DFT results

CInTi2 (P6_3/mmc) by r²SCAN+rVV10 -> shear modulus 109 GPa, Young's modulus 261 GPa
Zr7TaN8 (Fm-3m) by r2SCAN meta-GGA -> shear modulus 160 GPa, Young's modulus 402 GPa
Cl3H3NSc (P-1) by r2SCAN meta-GGA -> shear modulus 5 GPa, Young's modulus 14 GPa
Heusler Co2GaHf by r2SCAN meta-GGA -> shear modulus 96 GPa, Young's modulus 241 GPa
FeNbSe3 (P2_1/m) by r²SCAN+rVV10 -> shear modulus 21 GPa, Young's modulus 53 GPa
NdCu2Mn5O12 (Immm) by r2SCAN meta-GGA -> shear modulus 102 GPa, Young's modulus 266 GPa
F6MnRe (R-3) by r²SCAN+rVV10 -> shear modulus 21 GPa, Young's modulus 52 GPa
Na2ZrGeO5 (P21/c) by r2SCAN meta-GGA -> shear modulus 54 GPa, Young's modulus 137 GPa
SbSe3Y (P2_1/m) by r2SCAN meta-GGA -> shear modulus 12 GPa, Young's modulus 31 GPa
EuYIn (P63/mmc) by r2SCAN meta-GGA -> shear modulus 28 GPa, Young's modulus 69 GPa
Al4P3Sb (Amm2) by r²SCAN+rVV10 -> shear modulus 45 GPa, Young's modulus 113 GPa
Al5Mn2Sc (I4/mmm) by DFT (PBEsol) -> shear modulus 88 GPa, Young's modulus 211 GPa